Calculated properties

| Formula | Symmetry | Case | Theory | Remark | Share of the ballistic conductance carried by surface states (over 75% of their weight within 5 Å of the surface) [%] |
|---|---|---|---|---|---|
| Cu | Fm-3m | freestanding 4.95-nm-thick (111)-oriented thin film, 24 monolayers, 300 K, transport along [10-1], projected onto atomic spheres | DFT-r2SCAN | - | 0.0 |
| WSi2 | I4/mmm | freestanding 2.97-nm-thick (101)-oriented thin film, 30 atomic layers, Si termination top and bottom, bulk-truncated d12(Si–W) = 0.99 Å, 300 K, I ∥ [010], site-projected within atomic spheres | DFT-r2SCAN | - | 53 |
| AlTi | P4/mmm | freestanding 3.05-nm-thick (001)-oriented thin film, indices of the four-atom cell, 15 atomic layers, both faces Al-terminated, 300 K, current along [1-10], by projection on atomic spheres | DFT-r2SCAN | - | 5 |
| Ir | Fm-3m | free-standing 3.11 nm thick (111) film, 14 atomic layers, with 7.8 H atoms/nm² adsorbed in an ordered layer on the top face, 300 K, current along [10-1], by projection on atomic spheres | DFT-r2SCAN | - | 0.0 |
| Rh | Fm-3m | freestanding 3.08-nm-thick (111)-oriented thin film, 14 monolayers, 300 K, transport along [10-1], projected onto atomic spheres | DFT-r2SCAN | magnetic here, unlike the bulk, perhaps spuriously; functionals differ widely on its moments | 4 |